Simulation summary

compound, symmetry, system, functional, remark, result
Y5Ni2As, Fmmm, "neutral Y vacancy (3-fold site), 32-atom cell, from the pure elements", LDA, doubtful: it includes the strain energy of another functional's geometry, formation enthalpy 1.76 eV
yttrium iron iridium silicide (YFeIrSi₂), I4̄m2, "(100) face, 4.0 Å thin film", r²SCAN, -, density of states within about 0.2 eV of the Fermi energy 0.616 states/eV per atom; spin polarization ratio near the Fermi energy -13.28 %; maximum local spin moment 2.848 μB